Simulation summary

BaPd$_2$As$_2$ [P4/mmm, No. 123] / r2SCAN+rVV10 / net spin moment 0.00 μB/atom
ScZr4N4 [C2/m], (201) surface / r2SCAN / surface energy per unit area 1.79 J m⁻²
Ti$_6$ON$_5$ [C2/m, No. 12] / r2SCAN / net spin moment 0.00 μB/atom
KZn₂(BO₃)Br₂(0001) surface [R32] / r2SCAN / valence band maximum below the vacuum level 6.52 eV
TiV$_2$N [P4/nmm, No. 129], (001) face / r2SCAN / workfunction 3.14 eV
MgTi$_2$O$_2$(PO$_4$)$_2$ [P2$_1$/c, No. 14] / r2SCAN+U / lattice thermal conductivity along the a axis at 300 K from the Boltzmann transport equation with r2SCAN+U 5.93 W/mK / κ$_{lat}$,b (300 K, BTE, r²SCAN+U) 5.41 W/mK / κ$_L$ along c at 300 K (r2SCAN+U, phonon BTE) 5.52 W/mK / largest eigenvalue of κ$_{lat}$ (r2SCAN+U, phonon BTE, T = 300 K) 6.48 W/mK / phonon mean free path at 50% cumulative lattice thermal conductivity at 300 K (BTE, r2SCAN+U) 29.5 nm / directionally averaged isotopically pure lattice thermal conductivity κ$_{lat}$ at 300 K from the Boltzmann transport equation with r²SCAN+U 5.79 W/mK
Mn$_2$CrSbO$_6$ [R3, No. 146], temperature: 300, mass of: Mn, mass: 220.0 / Boltzmann equation in the hybrid HSE06, with Mn's mass set to 220 (remark: without scattering by spins) / average κ$_L$ at 300 K (HSE06 BTE, one element's mass modified) 6.82 W/mK / largest principal value of the HSE06 BTE lattice thermal conductivity tensor at 300 K after mass substitution on one element 7.34 W/mK / lattice thermal conductivity along the least conductive direction at 300 K (BTE, HSE06, atomic mass of one element changed) 5.78 W/mK / ratio of maximum to minimum directional lattice thermal conductivity at 300 K from the Boltzmann transport equation with HSE06 and a modified atomic mass for one element 1.27 / isotopically pure κ$_{lat}$ at 300 K (orientational average, phonon BTE, HSE06, mass substitution on one element) 6.83 W/mK / lattice thermal conductivity along the a axis at 300 K from the Boltzmann transport equation using HSE06, with the mass of one element altered 7.34 W/mK
KLiZnO$_2$ [C2/m, No. 12] / r2SCAN+rVV10 / κ$_{ph}$,a (300 K, r2SCAN BTE) 3.74 W/mK / b-axis κ$_l$ at T = 300 K obtained by solving the BTE with the r²SCAN functional 6.66 W/mK / κ$_L$ along c at 300 K (r2SCAN-BTE) 3.30 W/mK / mean free path above which phonons carry half of the heat at 300 K (Boltzmann transport, r²SCAN) 16.9 nm / isotropic average of the lattice thermal conductivity tensor at 300 K without isotopic disorder (phonon Boltzmann equation, r2SCAN meta-GGA) 4.47 W/mK / four-phonon contribution to the total scattering rate of heat-carrying phonons at 300 K (BTE, r2SCAN) 12.0 %
Er3Fe4Ge4 [Immm] / r2SCAN / volume 17.3 Å3/atom
LuHgIn [P6$_3$mc, No. 186], gap: HSE06 / Meep, on r2SCAN / best focus (BF) difference between two pitches on the photomask 15.7 nm / contrast of the reticle's dense line/space pattern 92.5 %
beta′-molybdic anhydride / G0W0@r2SCAN / calculated direct–fundamental quasiparticle gap difference (G₀W₀, electron–hole interaction neglected) 0.00 eV
Li$_2$SnSiS$_4$ [I$\bar{4}$2m, No. 121] / G0W0@r2SCAN / G0W0 Fermi surface complexity factor for holes 5.5 / minimum directional hole effective mass (G₀W₀) 0.56 m_0 / maximum directional hole effective mass (G₀W₀) 0.83 m_0 / assured hole Fermi-surface complexity factor N$_v$*K* at the G₀W₀ level 5.5 / assured hole density-of-states effective mass (G0W0) 1.95 m_0
ordered Mg$_{0.75}$Zn$_{0.25}$Se [Pmn2$_1$, No. 31], (120) face / r2SCAN / surface energy per unit area 0.45 J m⁻²
CuNiMnO$_4$ [P4$_3$22, No. 95] / HSE06, on the structure from r2SCAN+U, of the electrons alone, at long wavelengths / refractive index n 2.523 / birefringence Δn 0.012
Sc$_5$MgZn$_6$ [Immm, No. 71] / Meep, on r2SCAN / contrast of the reticle's dense line/space pattern 92.3 % / best focus (BF) difference between two pitches on the photomask 13.3 nm
YInSn$_2$ [Cmmm, No. 65], (131) face / r2SCAN / surface energy per unit area 0.71 J m⁻²
foordite (tin niobate) / r2SCAN / calculated lowest direct bandgap 2.06 eV
NdScGe [I4/mmm, No. 139] / r2SCAN / plasma frequency anisotropy ω$_p$,mid/ω$_p$,max along the principal axes 1 / integrated solar absorptance A$_{sol}$ of an optically flat surface 54 % / visible light transmittance of a film 10 nm thick 29 % / Q$_{LSP}$ (−ε′/ε″) at 633 nm 0.00 / spectral reflectance at 633 nm 50 % / variation of reflectance R with polarisation at 633 nm 11 points
FeSiB [Cmcm], (150) surface / r2SCAN / workfunction 4.72 eV
Zn$_2$GaO$_2$N [Cmc2$_1$, No. 36] / AMSET without the carriers' screening of phonons (r2SCAN's bands fitted to HSE06's, with spin-orbit coupling) / AMSET-calculated electron mobility μ$_e$ at 600 K 72 cm²/(V s) / AMSET power factor at 600 K and optimal electron doping 2.9 μW/(cm K²) / Seebeck coefficient calculated with AMSET at 600 K and an electron concentration of 10¹⁹ cm⁻³ -182 μV K⁻¹ / maximum n-type thermoelectric figure of merit at 600 K for an assumed κ$_L$ 0.15 / electron drift mobility along the second-best axis at T = 600 K from AMSET 73 cm²/(V s) / polar optical phonon scattering rate of electrons in the pure crystal at 600 K 94.6 per ps
caustic potash [P2$_1$/c, No. 14] / the Bethe-Salpeter equation (on r2SCAN's bands) / E$_b$^BSE (lowest singlet exciton) 1.061 eV / exciton singlet–triplet splitting 203.5 meV / oscillator strength f of the lowest-energy bright exciton, maximized over light polarization 4.9 per nm³ / total oscillator strength per unit volume of the lowest-energy bright exciton 1.64 per nm³ / energy spacing from the lowest singlet exciton (S$_1$) to the first nondark one 242 meV / energy of the first bright exciton relative to the lowest singlet exciton 242 meV
ZnBeSe2 [I-42d] / HSE06 / E$_{form}$ -0.89 eV per atom
Ho$_4$RhTl [F$\bar{4}$3m, No. 216] / r2SCAN / density ρ 10.36 g cm⁻³ / E$_{hull}$ (compound itself excluded from the hull) -11 meV/atom / DOS at the Fermi level 0.45 per eV per atom
Ti10In3Sb3 [P-62m] / r2SCAN / E$_{form}$ -0.37 eV per atom
La5Zn2O2 [Ima2] / r2SCAN+rVV10 / net spin moment 0.00 μB/atom
La$_3$SbN$_2$ [P2$_1$/m, No. 11], temperature: 600, bands: hse06, carriers: electrons, doping: 19 / perturbation theory (r2SCAN) / ε$_{inf}$ specified in the AMSET settings 10.1
DyPdZn [P-62m] / r2SCAN / volume 19.3 Å3/atom
Ga$_2$SiTe [I$\bar{4}$2d, No. 122], temperature: 300, carriers: electrons, doping: 19 / r2SCAN / best-to-worst-axis S²σ ratio at 300 K from AMSET, at the electron concentration that maximizes the best-axis S²σ 1.2 / maximum n-type thermoelectric figure of merit at 300 K for an assumed κ$_L$ 0.95 / electron deformation potential 2.4 eV / ε$_{inf}$ specified in the AMSET settings 12.2
MgHg$_2$Se$_2$S [Cmc2$_1$, No. 36] / r2SCAN+rVV10 / G 14 GPa / Young's modulus (Y) 39 GPa
Nb5Sb4 [I4/m], (120) surface / r2SCAN / surface energy per unit area 0.95 J m⁻²
Pd$_3$Te [I$\bar{4}$, No. 82] / r2SCAN / plasma frequency anisotropy ω$_p$,mid/ω$_p$,max along the principal axes 0.70 / integrated solar absorptance A$_{sol}$ of an optically flat surface 42 % / visible light transmittance of a film 10 nm thick 30 % / Q$_{LSP}$ (−ε′/ε″) at 633 nm 0.17 / spectral reflectance at 633 nm 55 % / variation of reflectance R with polarisation at 633 nm 3 points
Gd2Mo3O12 [C2/c] / HSE06, on the structure from r2SCAN / electronic contribution to the relative permittivity at the HSE06 level 3.88